Computed values

Pd6Te5S (R32) / MS-PBEl (remark: doubtful: it includes the strain energy of another functional's geometry) / formation energy -0.34 eV/atom
LiMnPO5 (P-1), N substituting for P, 1 in 4 / PBEsol / ΔE_sub 9.06 eV
CoMg (Fd-3m) / r2SCAN / N(E) within ~0.4 eV of EF 0.809 states/eV per atom / spin polarization near the Fermi level -56.76 % / highest spin magnetic moment among all atomic sites 1.979 μB
CoRuTiGe (F-43m) / PBEsol / N(E) within ~0.2 eV of EF 0.508 states/eV per atom / average band velocity magnitude at EF 2.468 10⁵ m/s / spin polarization near the Fermi level 81.43 % / VRH shear modulus G 68.28 GPa / E_VRH 186.1 GPa / elastic stiffness constant C11 276.9 GPa
GaIn2Se3 (C2/m) / rVV10 / calculated widest band gap in the vicinity of the Fermi level 0.691 eV / calculated E_gap (HOMO-LUMO) 0.691 eV
PtNi7Ge8 (Cm), Co substituting for Ni (site 4 of 5), 1 in 14 / LDA / N(E) within ~0.4 eV of EF 0.336 states/eV per atom
NbWS2Te2, neutral S-on-Te antisite (next to 2 Nb and 1 W) in a sheet, 36-atom cell / PBEsol / N(E) within ~0.4 eV of EF 0.549 states/eV per atom
MgAg2GeTe4 (I-42m), (100) surface, 15.8 Å film / mBEEF / calculated Eg 0.51 eV
PdCoLaP2 (110) surface (P4/nmm), 8.2 Å film / r2SCAN / calculated Eg 0.00 eV
AlGa3BAs5 (Cm), Fe incorporated on the Ga sublattice (site 2 of 3), 1 in 15 / r2SCAN+rVV10 (remark: doubtful: it includes the strain energy of another functional's geometry) / ΔE_sub 1.67 eV
CoFrF3 (P6_3/mmc) / r2SCAN / highest spin magnetic moment among all atomic sites 2.673 μB
TiHf6C7 (R-3m) / HSE12 / N(E) within ~0.4 eV of EF 0.089 states/eV per atom